Calculated properties

compound, case, method, remark, initial-state Zn 1s core-level shift (CLS) from the mean Zn binding energy in the defect-free film [eV], change in the atom's initial-state Zn 1s binding energy on introducing the defect [eV]
InGaZnO4 in a low-density amorphous state at 5.53 g/cm³, "Zn atom (bonded to 4 O; 3.21 Å from the defect) at an O vacancy holding two H (charge +2; as one H on metal and a hydroxyl; the missing O was bonded to 1 In, 1 Ga and 1 Zn; nearest metals Zn at 1.9 Å, In at 2.1 Å, Ga at 2.7 Å, Zn at 3.4 Å and Zn at 3.4 Å)", r²SCAN, "not checked against measurements; a learned potential made the glass; without the cell's charged background, about 0.2 eV higher per unit of positive charge; with the core hole its sign may differ", 0.26, 0.13